DFT results

CsCu$_{2}$I$_{3}$ [Cmcm, orthorhombic] | r2SCAN+rVV10 | E$_{f}$: -0.73 eV atom⁻¹